Simulation summary

Compound	Symmetry	Case	Theory	Remark	Result
amorphous In-Ga mixed oxide with a molar In-to-Ga ratio of 2:1	-	O atom (bonded to 2 In and 1 Ga at 1.80 to 2.20 Å), pristine structure from quench run 4	HSE06 on r2SCAN geometries	such values missed their lab check; a learned potential made the glass	electric quadrupole coupling constant C_Q of the O-17 nucleus 4.63 MHz
GaAs	-	Zr substitutional on Ga, total magnetic moment 0 μB for q = +1 and 1 μB for q = 0	HISS	from an extrapolated curve; such barriers missed their lab check, and real ones can be far lower	E_b,n (classical, CC diagram, q = +1 before capture) 0.64 eV
HfO2 (polar orthorhombic, No. 29) doped with La on 6.25% of cation sites and H on 3.12% of anion sites	-	zero stress, one Hf30La2O62H2 SQS supercell, coherent switching path through the t-phase	r2SCAN	the same calculation in r2SCAN+rVV10 missed its lab check; the tetragonal structure is distorted; real films switch at far lower fields	ideal coercive field from the steepest point of the switching energy profile, forward 17.7 MV/cm; intrinsic coercive field from max. dE/dP along the path, backward switching 10.6 MV/cm
ZrO2	P42/nmc	Hf substitutional on Zr	HSE06	this charge state isn't settled	closest hafnium–oxygen distance, charge state +2 2.01 angstrom; distance of the Hf atom from the lattice site, charge +2 0.29 angstrom